Calculated properties

According to r2SCAN, Al$_2$Ti$_5$CN$_2$ in R3m (temperature: 300) has a Γ$_{4ph}$/Γ$_{total}$ of heat-carrying phonons at 300 K (r2SCAN, BTE) of 8.8 % and a Λ$_{50}$ at 300 K (phonon BTE, r2SCAN) of 44.5 nm.

According to r2SCAN, ZnMg$_2$O$_3$ in Immm (temperature: 300) has a Γ$_{4ph}$/Γ$_{total}$ of heat-carrying phonons at 300 K (r2SCAN, BTE) of 10.5 % and a Λ$_{50}$ at 300 K (phonon BTE, r2SCAN) of 155.8 nm.